[DFT (r2SCAN)] β-Li2TiO3 [C2/c], (101)-oriented surface: surface energy = 0.87 J/m²
[DFT (r2SCAN)] lithium neodymium sulfide (LiNdS2) [R-3m], (0001)-oriented surface, same facet, different termination (remark: may be polar): surface energy = 1.13 J/m²
[DFT (r2SCAN)] niobium iridium tin antimonide (NbIr2Sn2Sb) [P3m1], (0001)-oriented surface: surface energy = 0.48 J/m²
[DFT (r2SCAN)] CeRu2B2C [I4/mmm], (110) surface: surface energy = 1.75 J/m²
[DFT (r2SCAN)] palladium boride (PdB) [P63/mmc], (10-10)-oriented surface: surface energy = 1.34 J/m²
[DFT (r2SCAN)] α-CaF2, (111)-oriented surface: surface energy = 0.49 J/m² [experimental value: surface energy = 0.45 J/m² (single crystal, (111) face, low temperature, cleavage)]
[DFT (r2SCAN)] V-Cr compound VCr3 [Fm-3m], (100)-oriented surface: surface energy = 2.46 J/m²
[DFT (r2SCAN)] W-Co-Os compound W4CoOs [I422], (110)-oriented surface, treated as non-magnetic: surface energy = 3.25 J/m²
[DFT (r2SCAN)] Rh-Zn compound RhZn [Pm-3m], (210)-oriented surface: surface energy = 2.10 J/m²
[DFT (r2SCAN)] Sc-Ag-Zn-Sn compound Sc4Ag2ZnSn2 [P-3m1], (01-11)-oriented surface: surface energy = 1.10 J/m²
[DFT (r2SCAN)] NbOs2Ir [P4/mmm], (101) surface: surface energy = 3.13 J/m²
[DFT (r2SCAN)] TiMoB2 [Amm2], (111) surface: surface energy = 3.21 J/m²
[DFT (r2SCAN)] Sc-Re compound ScRe [Pm-3m], (211)-oriented surface: surface energy = 0.52 J/m²
[DFT (r2SCAN)] Sc-Os compound ScOs [Pm-3m], (110)-oriented surface: surface energy = 2.06 J/m²
[DFT (r2SCAN)] tetragonal Mo2B, (112)-oriented surface: surface energy = 3.25 J/m²
[DFT (r2SCAN)] CsCl-type YAu, (211)-oriented surface: surface energy = 1.11 J/m²
[DFT (r2SCAN)] ZrZn [Pm-3m], (100) surface: surface energy = 2.04 J/m²
[DFT (r2SCAN)] Zr-Nb-Ir-Sn compound ZrNbIr2Sn2 [R3m], (01-15)-oriented surface: surface energy = 1.88 J/m²
[DFT (r2SCAN)] lanthanum antimonide (La3Sb) [Pm-3m], (100)-oriented surface: surface energy = 0.77 J/m²
[DFT (r2SCAN)] Cu3Au-type TiIr3, (111)-oriented surface: surface energy = 2.72 J/m²
[DFT (r2SCAN)] Y-Pb compound YPb3 [Pm-3m], (221)-oriented surface: surface energy = 0.46 J/m²
[DFT (r2SCAN)] niobium silicide (Nb2Si) [I4/mcm], (110)-oriented surface: surface energy = 2.78 J/m²
[DFT (r2SCAN)] orthorhombic BaCl2 [Pnma], (001) surface: surface energy = 0.31 J/m²
[DFT (r2SCAN)] thorium nickel silicide (ThNiSi) [I41md], (101)-oriented surface, treated as non-magnetic: surface energy = 1.75 J/m²
[DFT (r2SCAN)] YCu2 [P6/mmm], (10-11) surface: surface energy = 1.21 J/m²
[DFT (PBE)] Li-Ir compound LiIr [P-6m2], (0001)-oriented surface: surface energy = 1.34 J/m²
[DFT (r2SCAN)] yttrium gallium carbide (Y3GaC) [Pm-3m], (310)-oriented surface: surface energy = 1.42 J/m²
[r2SCAN+rVV10] Bi2OCl2F2 [C2/m], (10-1)-oriented surface: surface energy = 0.27 J/m²
[DFT (r2SCAN)] Y-Pb compound YPb2 [Cmcm], (021)-oriented surface: surface energy = 0.74 J/m²
[DFT (r2SCAN)] Sc-Ni-Zn compound ScNi2Zn [Fm-3m], (111)-oriented surface, treated as non-magnetic: surface energy = 1.77 J/m²
[DFT (r2SCAN)] perovskite-type LaRh3B, (111)-oriented surface: surface energy = 1.84 J/m²
[DFT (r2SCAN)] zirconium nickel phosphide (ZrNiP) [P63/mmc], (10-12)-oriented surface, treated as non-magnetic: surface energy = 1.85 J/m²